| Formula | Symmetry | System | Theory | Result | observed |
|---|---|---|---|---|---|
| Ti$_{36}$N$_{43}$H | R3 | without spin polarization | DFT (r2SCAN) | calculated density 4.82 g/cm^3; cohesive energy E$_c$ 6.47 eV per atom; DOS at E$_F$ 0.282 per eV per atom | - |
| Sr$_3$AlHO$_4$ | I4/mcm | - | r²SCAN+rVV10 | calculated density 4.70 g/cm^3; energy above the lowest-energy combination of other phases -34 meV atom⁻¹; cohesive energy E$_c$ 5.41 eV per atom | - |
| Pt6Al3Ge2Si | P21 | - | DFT (r2SCAN) | calculated density 13.16 g/cm^3; energy above the lowest-energy combination of other phases 166 meV atom⁻¹; cohesive energy E$_c$ 5.44 eV per atom; DOS at E$_F$ 0.29 per eV per atom | - |
| CsNdSe$_2$ (cesium neodymium selenide) | P6$_3$/mmc | - | r²SCAN+rVV10 | calculated density 5.30 g/cm^3; energy above the lowest-energy combination of other phases -120 meV atom⁻¹ | - |
| Hf24Si7PoO64 | C2 | - | DFT (r2SCAN) | calculated density 9.22 g/cm^3; cohesive energy E$_c$ 7.35 eV per atom | - |
| K$_2$Ca$_2$(SO$_4$)$_3$ | P2$_1$2$_1$2$_1$ | - | DFT (r2SCAN) | calculated density 2.71 g/cm^3; energy above the lowest-energy combination of other phases 6 meV atom⁻¹; cohesive energy E$_c$ 4.83 eV per atom | density = 2683 kg/m³ (calcium langbeinite, orthorhombic, X-ray) |
| LaPtSi | I41md | - | DFT (r2SCAN) | calculated density 9.02 g/cm^3; energy above the lowest-energy combination of other phases -62 meV atom⁻¹; cohesive energy E$_c$ 6.01 eV per atom; DOS at E$_F$ 0.63 per eV per atom | - |
| Pd4InBi7 | P-43m | - | DFT (r2SCAN) | calculated density 10.74 g/cm^3; cohesive energy E$_c$ 3.12 eV per atom; DOS at E$_F$ 0.40 per eV per atom | - |